According to HSE06, chalcopyrite copper aluminum diselenide has a calculated largest gap near EF of 2.299 eV and a calculated gap between the highest occupied and lowest unoccupied levels of 2.299 eV. When it is measured, the band gap is 2.67 eV (chalcopyrite). According to PBEsol, nickel substituting for cobalt in CoGaTi2 (No. 123) (1-in-8 replacement) has a lattice parameter a of 2.761 Å, a c-axis length of 7.286 Å, an avg. dopant–NN distance (12 neighbors) of 2.625 Å and a relative change in mean atomic volume of 0.080 %. According to HSE12s, the (100) surface of CaScTaIr2 (I-4m2) (8.7 Å film) (remark: doubtful: it includes the strain energy of another functional's geometry) has a γ_surf of 1.6 J/m². At the WC level, a (110) film of CuTaZn2 (approx. thickness 8 Å, Au instead of the outermost Cu) shows an E_vac − EF of 4.1 eV. According to HSE06, TiFeO4 (I-4m2) has a density of states within about 0.4 eV of the Fermi energy of 0.086 states/eV per atom, a spin polarization ratio near the Fermi energy of 100 % and a maximum site-projected spin moment of 3.679 μ_B. According to HSE12, a (110)-oriented CdO2Sn surface (No. 11) (8.3 Å thin film) has a calculated bandgap of 2.2 eV. At the PBEsol level, a neutral gold vacancy (next to 10 Au) in Au11BaZn (No. 2) (periodic cell with 26 atoms) shows a density of states within about 0.4 eV of the Fermi energy of 0.279 states/eV per atom. According to r2SCAN, ordered In0.25Al0.75P (No. 8) has a lattice parameter a of 14.63 Å, a unit-cell edge length b of 3.937 Å and a c-axis length of 6.821 Å. According to TASK, B2Ir3 (No. 43) has a density of states within about 0.4 eV of the Fermi energy of 0.498 states/eV per atom. According to r2SCAN+SOC, copper substituting for ruthenium (site 2 of 3) in Al7Rh2Ru5 (No. 10) (1-in-10 replacement) has a density of states within about 0.4 eV of the Fermi energy of 0.479 states/eV per atom. At the HISS level, a neutral F interstitial in Hg3S2F2 (I213) (28-atom cell) shows a calculated largest gap near EF of 2.718 eV, a calculated gap between the highest occupied and lowest unoccupied levels of 2.718 eV, a net spin magnetic moment per cell of 1 μ_B and a maximum site-projected spin moment of 0.414 μ_B. According to LDA, Zr2TiIr2In3 (Amm2) (remark: doubtful: it includes the strain energy of another functional's geometry) has a heat of formation of -0.6 eV atom⁻¹. At the PBEsol level, Cu12WZn2 (No. 12) shows a heat of formation of 0.1 eV atom⁻¹. At the HSE06 level, a (100)-oriented CaNi4Sb2 surface (No. 136) (3.8 Å thin film) shows an E_vac − EF of 4.6 eV. According to optB88-vdW, a neutral niobium vacancy in C2NbSi (No. 31) (periodic cell with 32 atoms) has a density of states within about 0.4 eV of the Fermi energy of 0.291 states/eV per atom. According to HSE06, a (110) film of NiAl5 (about 8 Å thick, with Co for the outermost Al) (remark: doubtful) has an E_vac − EF of 4.1 eV. According to PBEsol, CoFeMn2 (No. 139) (remark: doubtful: the cells may be in different spin or electronic states, so their differences needn't come from the stated change) has a lattice parameter a of 3.446 Å and a c-axis length of 6.883 Å. According to HSE12s, Ba2Ir2SnSi (P4mm) has a density of states within about 0.4 eV of the Fermi energy of 0.496 states/eV per atom. At the r2SCAN+rVV10 level, RuIrNi2Al4 (R-3m) (remark: doubtful: it includes the strain energy of another functional's geometry) shows a heat of formation of -0.8 eV atom⁻¹. At the r2SCAN level, a (001)-oriented MgZn2 surface (No. 15) (4.8 Å thin film) shows a γ_surf of 0.6 J/m². According to BEEF-vdW, Ag2Ir4Rh (No. 63) (remark: doubtful: it includes the strain energy of another functional's geometry) has an enthalpy of mixing ΔH_mix from the I4/mmm end members Ir4Rh3 and Ir4Ag3 of 112.5 meV/atom. At the SCAN+rVV10 level, germanium substituting for oxygen (site 8 of 8) in silica (No. 12) (1-in-24 replacement) (remark: doubtful: it includes the strain energy of another functional's geometry) shows a substitutional energy of 7.7 eV. According to PBEsol, a neutral N vacancy (site 3 of 6) in ScIn3Ga2N6 (P3m1) (36-atom cell, from the pure elements) has a formation energy E_f of 1.7 eV. According to vdW-DF3-opt2, PS2Ti2 (No. 166) has a heat of formation of -1.4 eV atom⁻¹. According to r2SCAN, a (110)-oriented AlAu4 surface (No. 87) (10.2 Å thin film) has a γ_surf of 0.7 J/m². According to r2SCAN, FeGa2MnPt2Ti2 (No. 115) has a density of states within about 0.4 eV of the Fermi energy of 0.701 states/eV per atom, a spin polarization ratio near the Fermi energy of -25.88 % and a maximum site-projected spin moment of 3.750 μ_B. At the HSE06 level, CaYAuSn (F-43m) shows a Voigt-Reuss-Hill Poisson ratio ν_VRH of 0.275. According to HISS, a (100)-oriented Nb2Pt5Rh5 surface (No. 12) (5.2 Å thin film) (remark: doubtful: it includes the strain energy of another functional's geometry) has a γ_surf of 2.4 J/m². At the HSE06 level, IrNi2Zn3Zr3 (No. 189) shows a density of states within about 0.2 eV of the Fermi energy of 0.528 states/eV per atom. According to MACE-MPA-0 (machine-learned potential), Ge2LaMnTi (No. 119) (remark: without LO-TO splitting) has a highest optical phonon frequency at Γ of 246 cm-1. According to r2SCAN, chlorine substituting for sulfur in ordered Cs2S0.5Se0.5 (No. 166) (1-in-4 replacement) (remark: doubtful: the moment doesn't fit the electron count, so bands are partly filled on this k-mesh) has a net spin magnetic moment per cell of 0.750 μ_B and a maximum site-projected spin moment of 0.012 μ_B. At the optB86b-vdW level, platinum substituting for hafnium in B1 hafnium nitride (1-in-16 replacement) (remark: doubtful: it includes the strain energy of another functional's geometry) shows a substitutional energy of 5.3 eV.